When the band of the bend of OH bonded to Si (mixed with the Si-O stretch of OH bonded to Si; motion of the slab's own bonds; 2 modes per cell) at the reacting site before the step O-HfI3* + H → O-HfI2* + HI (earlier: HfI4 binds at O-H and loses I as HI) on α-cristobalite SiO₂(101) with a single-silanol density of 4.9 nm⁻² (A_cell = 1.6 nm²) is calculated with DFT (PBEsol) (remark: not checked against measurements; less sure, as it couples to atoms that were held; rough, from few k-points), the infrared intensity (per cell, summed over both in-plane directions) is 740 km/mol.